Computed values

Within r2SCAN + spin-orbit coupling, Rh<sub>2</sub>TeSCl<sub>2</sub> in Cm is found to have a hole-band spin splitting of 33 meV, an energy separation of the spin-split conduction bands of 7 meV and a spin-splitting coefficient α<sub>CB</sub> of 0.30 eV Å.
K<sub>2</sub>ZrSe<sub>2</sub>S in C2/c was studied in r2SCAN + spin-orbit coupling, where its hole-band spin splitting equals 0.00 meV, its VB spin-splitting coefficient α equals 0.00 eV Å, its energy separation of the spin-split conduction bands equals 0.00 meV and its spin-splitting coefficient α<sub>CB</sub> equals 0.00 eV Å.
strontium yttrium cobalt oxide (Sr<sub>3</sub>YCoO<sub>6</sub>) in R-3c was studied in r2SCAN + spin-orbit coupling, where its hole-band spin splitting equals 0.00 meV, its VB spin-splitting coefficient α equals 0.00 eV Å, its energy separation of the spin-split conduction bands equals 0.00 meV and its spin-splitting coefficient α<sub>CB</sub> equals 0.00 eV Å.
Within r2SCAN + spin-orbit coupling, K<sub>7</sub>(P<sub>6</sub>O<sub>18</sub>)(NO<sub>3</sub>)·H<sub>2</sub>O in P1 is found to have a hole-band spin splitting of 0.00 meV and an energy separation of the spin-split conduction bands of 0.00 meV.